- freestanding rutile-type SnO2 (P42/mnm) nanosheet with (110) faces and a thickness of 4 cation layers, cell: 2×1, cell area: 43 Å², NH3 uptake: 2 per face per cell: r2SCAN+rVV10 (remark: not checked against measurements) average bond length of 3-fold coordinated surface O 2.06 Å, avg. Bader charge of surface O (CN = 3) -1.31 e, average bond length d_avg between surface OH and its 1 coordinating cation 2.07 Å, net Bader charge averaged over surface OH units each bonded to 1 metal ion -0.70 e